Calculated properties

r2SCAN meta-GGA predicts that CrAg3S4 (space group Fmm2) has a magnetic moment of 0.13 μB/atom. HSE06 hybrid DFT predicts that a (11-20)-oriented BaVRuO6 surface (space group P312) (10.2 Å thin film) (remark: not the ground state) has a magnetic moment of 0.11 μB/atom.